Crystal, Case, Theory, Remark, Result
amorphous In-Ga-Zn oxide (In:Ga:Zn = 2:1:3), "O atom (bonded to 3 Zn; 2.85 Å from the defect) at an O vacancy holding one H (charge +1; as H on metal; the missing O was bonded to 2 In and 2 Zn; nearest metals Zn at 1.8 Å, In at 2.0 Å, In at 2.5 Å, Zn at 2.7 Å and In at 3.5 Å)", DFT (r2SCAN), "not checked against measurements; a learned potential made the glass; without the cell's charged background, about 0.2 eV higher per unit of positive charge; with the core hole its sign may differ", initial-state O 1s binding-energy shift (relative to its element's mean in the defect-free film) -0.32 eV; initial-state O 1s binding-energy shift (relative to the same atom without the defect) 0.34 eV
a-InGaZnO4, "reaction Ga-O + HCl → Ga-Cl + H-O of one molecule with one Ga-O bond, attack at Ga with 4 O nearest neighbors, breaking a typical 1.84 Å bond to O, which has 2 Ga and 1 Zn neighbors and bond angles of 115° and 122° with that bond", PBE0-D3(BJ) on r²SCAN+rVV10 geometries, a learned potential made the glass, computed gap of the cell at Γ (before the molecule comes) 3.34 eV